{"compound": "orthorhombic perovskite SrZrO3", "space_group": "Pnma, orthorhombic", "method": "r²SCAN", "ρ [g/cm³]": 5.42, "decomposition energy ΔE_d (compound minus competing phases) [meV atom⁻¹]": -38, "atomisation energy per atom [eV atom⁻¹]": 6.79, "lab value": "density = 5.45 g/cm³"}